Computed values

Compound	Space group	Functional	Result
ScDyO2Se	P2_1/m	r2SCAN	m*_DOS (electrons) 1.3 m0; N_c at 300 K 3.6e+19 per cm³; energy offset of the second conduction band from the first 0.00 eV; hole effective mass 0.77 m0; valence band DOS mass 2.1 m0; N_v at 300 K 7.5e+19 per cm³
TlBiC2O6	C2/c	r2SCAN+SOC	spin splitting ΔE_VB 0.00 meV; α (VB spin splitting) 0.00 eV Å; spin-splitting energy ΔE (CB) 0.00 meV; conduction-band spin-splitting coefficient α 0.00 eV Å